First-principles data

We ran PBEsol on tetragonal VFe₂Pt₃ (101) in No. 123 (10.5 Å film) and found that its magnetic moment is 1.1 μ_B/atom.
We ran r2SCAN+D3(BJ) on a neutral arsenic vacancy (3-fold site) in rhombohedral As₃Se₂ in No. 166 (35-atom cell) and found that its mean radial displacement of the defect's first coordination shell (positive outward) is 0.300 Å and its largest host-atom relaxation distance is 0.605 Å.
We ran HSE06 on a neutral tantalum vacancy (8-fold site) in hexagonal Ta₅BGe₃ in No. 193 (36-atom cell) and found that its DOS within ~0.4 eV of EF is 0.328 states/eV per atom.
When orthorhombic MgLa₂Zn₄Si₃ in No. 21 is calculated with AM05, the DOS within ~0.4 eV of EF is 0.325 states/eV per atom.
When orthorhombic Au₃In₂Bi in No. 63 is calculated with PBEsol, the mean atomic volume is 23 Å³ per atom.
When antimony on the phosphorus site in monoclinic BaSiP₂O₈ in No. 12 (1 in 8) is calculated with HSE06, the cell parameter a is 7.982 Å, the lattice parameter b is 5.033 Å, the c is 7.708 Å, the doped-site bond distance d_avg, averaged over the 4 nearest neighbours is 1.838 Å and the atomic volume change ΔΩ/Ω0 is 2.088 %.
When Cr substituting for Si (9-fold site) in Ta5Si3 in Fmmm (1 in 12) is calculated with PBEsol, the substitution energy is 3.2 eV.
We ran MACE-MPA-0 (machine-learned potential) on orthorhombic Y₃CuO (100) in No. 63 (5.3 Å film) and found that its γ_surf is 1.0 J/m2.
When calcium on the potassium site in cubic K₂HfTaO₆ in No. 225 (1 in 8) is calculated with HSE06, the substitution energy is -5.1 eV.
We ran HSE06 on hexagonal Hf₆ZrTi₂ (101̄0) in No. 191 (16.8 Å film) and found that its calculated band gap is 0.0 eV.
When monoclinic TaTi₂Si₃ in No. 10 is calculated with HSE06, the calculated band gap is 0.0 eV.
When molybdenum on the niobium site in monoclinic CrTi₂NbN₄ in No. 10 (1 in 4) is calculated with PET-OMat-S (machine-learned potential), the substitution energy is 1.2 eV.
When the (110) surface of Sc3Ir2Zn in P4/mmm (9.0 Å film) is calculated with PET-OMAD-S (machine-learned potential), the γ_surf is 1.6 J/m2.
We ran r²SCAN on neutral interstitial indium in hexagonal Hf₂InN in No. 194 (32-atom cell) and found that its largest host-atom relaxation distance is 0.927 Å.
We ran HISS on hexagonal Mn₂Ge (101̄0) in No. 194 (14.2 Å film) (remark: doubtful) and found that its vacuum work function is 4.1 eV.
We ran HSE06 on a neutral oxygen vacancy (site 5 of 5) in triclinic Fe₂B₂O₅ in No. 2 (36-atom cell, from the pure elements) (remark: doubtful: it includes the strain energy of another functional's geometry) and found that its E_f is 5.3 eV.
When a neutral barium vacancy (16-fold site) in monoclinic BaHBr₂ in No. 10 (32-atom cell) is calculated with HSE06, the calculated widest gap in the density of states around EF is 5.370 eV, the calculated E_gap (HOMO-LUMO) is 0.054 eV and the maximum local spin moment is 0.219 Bohr magnetons.
When orthorhombic ordered NbW₀.₅Mo₀.₅Si₄ in No. 35 is calculated with r²SCAN, the cell parameter a is 4.591 Å, the lattice parameter b is 7.985 Å and the c is 9.162 Å.
We ran PBEsol on tetragonal CoCu₃Al₅ (100) in No. 119 (6.0 Å film) and found that its DOS within ~0.2 eV of EF is 0.447 states/eV per atom and its maximum local spin moment is 0.000 Bohr magnetons.
We ran PET-OMat-S (machine-learned potential) on tantalum on the tungsten site in orthorhombic WAl₃ in No. 25 (1 in 8) and found that its substitution energy is -0.4 eV.
We ran HSE06 on tetragonal Ru₂Co₂CuAl₅ (101) in No. 123 (11.6 Å film) and found that its magnetic moment is 0.2 μ_B/atom.
When neutral interstitial vanadium in rhombohedral Mg₂VIn₃S₈ in No. 166 (28-atom cell, from the pure elements) is calculated with PBEsol (remark: doubtful), the E_f is 0.4 eV.
When a 2D slab of orthorhombic ordered ScOCl₀.₅Br₀.₅ in No. 25 (1 layer) is calculated with evGW0@r2SCAN, the calculated band gap is 7.8 eV.
We ran TM on the (0001) surface of V in Im-3m (10.6 Å film) and found that its vacuum work function is 4.0 eV. Measurements on V (Im-3m) find a work function of 4.44 eV (contact potential).
We ran r²SCAN on monoclinic Ca₄PdIn (001) in No. 15 (11.2 Å film) and found that its calculated band gap is 0.0 eV.
We ran HSE06 on cubic Ti₁₂Zn₃Sn in No. 229 (remark: doubtful: it includes the strain energy of another functional's geometry) and found that its heat of formation is -0.1 eV/atom.
When vanadium on the cadmium site in chalcopyrite CdSiAs₂ (1 in 8) is calculated with PBEsol+DMFT, the largest lasting magnetic moment of any d shell in the paramagnetic regime is 3.004 Bohr magnetons and the max. instantaneous d moment is 3.191 Bohr magnetons.
We ran r²SCAN on rhombohedral PdNi₇ (112̄0) in No. 166 (3.8 Å film) and found that its DOS within ~0.2 eV of EF is 1.076 states/eV per atom, its spin polarisation of the electronic states near the Fermi level is -67.15 % and its maximum local spin moment is 0.976 Bohr magnetons.
We ran r²SCAN on a neutral Sr vacancy in Sr2Pd3Ge in R-3m (24-atom cell, from the pure elements) and found that its E_f is 0.8 eV.
We ran PBEsol on a thin (110)-oriented layer of Pd₈In (about 12 Å thick ({100} on the underlying cubic axes), with Ni for the outermost Pd) and found that its average nearest-neighbor distance is 2.611 Å, its z_max − z_min of the atomic positions is 9.296 Å and its nearest-neighbour separation between a substitutional atom and the host film is 2.525 Å.
We ran BEEF-vdW on Mg6Si2N in Fm-3m and found that its DOS within ~0.2 eV of EF is 0.415 states/eV per atom, its GH is 40.31 GPa, its Young's modulus (Voigt–Reuss–Hill average) is 100.1 GPa, its second-order elastic constant C11 is 102.7 GPa, its second-order elastic constant C12 is 45.66 GPa and its second-order elastic constant C44 is 50.81 GPa.
When tetragonal NiAg₂Cu₄ in No. 107 is calculated with EAM (force field) (remark: doubtful: it relaxed to a cell whose proportions differ from the given one's by over 8%), the frequency of the lowest Γ-point optical mode (negative values denote imaginary frequencies) is 63.21 cm^-1.